First-principles data

Ag1 O8 Ta3 in P2$_{1}$/c by r²SCAN shifted to the HSE06 gap -> E$_{onset}$ (direct absorption, α = 1/μm) 3.90 eV, theoretical E$_{onset}$ − E$_{g}$ 0.12 eV, E$_{onset}$ (direct absorption, α = 10/μm) 4.03 eV, α$_{direct}$ at λ = 589 nm 0.00 per μm, ideal solar cell efficiency η (thickness L = 0.5 μm, direct absorption) 0.1 %
Na2LiMnF6 in P21/c by r²SCAN+U shifted to the HSE06 gap -> E$_{onset}$ (direct absorption, α = 1/μm) 3.69 eV, theoretical E$_{onset}$ − E$_{g}$ 0.11 eV, E$_{onset}$ (direct absorption, α = 10/μm) 6.27 eV, α$_{direct}$ at λ = 589 nm 0.00 per μm, ideal solar cell efficiency η (thickness L = 0.5 μm, direct absorption) 0.5 %
Rb3PdF6 in P21/c by r²SCAN shifted to the HSE06 gap -> E$_{onset}$ (direct absorption, α = 1/μm) 3.10 eV, theoretical E$_{onset}$ − E$_{g}$ 0.11 eV, E$_{onset}$ (direct absorption, α = 10/μm) 3.51 eV, α$_{direct}$ at λ = 589 nm 0.00 per μm, ideal solar cell efficiency η (thickness L = 0.5 μm, direct absorption) 1.1 %
Cs2RbMgCl5 in Immm by r²SCAN+rVV10 shifted to the HSE06 gap -> E$_{onset}$ (direct absorption, α = 1/μm) 6.08 eV, theoretical E$_{onset}$ − E$_{g}$ 0.27 eV, E$_{onset}$ (direct absorption, α = 10/μm) 6.85 eV, α$_{direct}$ at λ = 589 nm 0.00 per μm, ideal solar cell efficiency η (thickness L = 0.5 μm, direct absorption) 0.0 %
K2HgPt(CN)6·2H2O in P21/c by r²SCAN+rVV10 shifted to the HSE06 gap -> E$_{onset}$ (direct absorption, α = 1/μm) 3.78 eV, theoretical E$_{onset}$ − E$_{g}$ 0.00 eV, E$_{onset}$ (direct absorption, α = 10/μm) 4.23 eV, α$_{direct}$ at λ = 589 nm 0.00 per μm, ideal solar cell efficiency η (thickness L = 0.5 μm, direct absorption) 0.3 %
GaSnSbO6 in P-31c by r²SCAN shifted to the HSE06 gap -> E$_{onset}$ (direct absorption, α = 1/μm) 3.11 eV, theoretical E$_{onset}$ − E$_{g}$ 0.11 eV, E$_{onset}$ (direct absorption, α = 10/μm) 5.58 eV, α$_{direct}$ at λ = 589 nm 0.00 per μm, ideal solar cell efficiency η (thickness L = 0.5 μm, direct absorption) 3.3 %
β-magnesium sulphate by r²SCAN shifted to the HSE06 gap -> E$_{onset}$ (direct absorption, α = 1/μm) 9.12 eV, theoretical E$_{onset}$ − E$_{g}$ 1.28 eV, E$_{onset}$ (direct absorption, α = 10/μm) 9.88 eV, α$_{direct}$ at λ = 589 nm 0.00 per μm, ideal solar cell efficiency η (thickness L = 0.5 μm, direct absorption) 0.0 %
Ba1 Co2 F8 Zn1 in P$\bar{1}$ by r²SCAN+U shifted to the HSE06 gap -> E$_{onset}$ (direct absorption, α = 1/μm) 4.98 eV, theoretical E$_{onset}$ − E$_{g}$ 0.28 eV, E$_{onset}$ (direct absorption, α = 10/μm) 7.31 eV, α$_{direct}$ at λ = 589 nm 0.00 per μm, ideal solar cell efficiency η (thickness L = 0.5 μm, direct absorption) 0.0 %
Sr3Sc2MoO9 in C2/m by r²SCAN shifted to the HSE06 gap -> E$_{onset}$ (direct absorption, α = 1/μm) 3.23 eV, theoretical E$_{onset}$ − E$_{g}$ 0.07 eV, E$_{onset}$ (direct absorption, α = 10/μm) 3.58 eV, α$_{direct}$ at λ = 589 nm 0.00 per μm, ideal solar cell efficiency η (thickness L = 0.5 μm, direct absorption) 2.7 %
Y2(SO4)3 in Pbcn by r²SCAN shifted to the HSE06 gap -> E$_{onset}$ (direct absorption, α = 1/μm) 7.83 eV, theoretical E$_{onset}$ − E$_{g}$ 0.10 eV, E$_{onset}$ (direct absorption, α = 10/μm) 7.94 eV, α$_{direct}$ at λ = 589 nm 0.00 per μm, ideal solar cell efficiency η (thickness L = 0.5 μm, direct absorption) 0.0 %
Li1 O4 P1 Ra1 in P31c by r²SCAN shifted to the HSE06 gap -> E$_{onset}$ (direct absorption, α = 1/μm) 7.34 eV, theoretical E$_{onset}$ − E$_{g}$ 1.28 eV, E$_{onset}$ (direct absorption, α = 10/μm) 7.72 eV, α$_{direct}$ at λ = 589 nm 0.00 per μm, ideal solar cell efficiency η (thickness L = 0.5 μm, direct absorption) 0.0 %
Br5 Co1 K3 in I4/mcm by r²SCAN+U+rVV10 shifted to the HSE06 gap -> E$_{onset}$ (direct absorption, α = 1/μm) 3.95 eV, theoretical E$_{onset}$ − E$_{g}$ 0.10 eV, E$_{onset}$ (direct absorption, α = 10/μm) 4.14 eV, α$_{direct}$ at λ = 589 nm 0.00 per μm, ideal solar cell efficiency η (thickness L = 0.5 μm, direct absorption) 0.0 %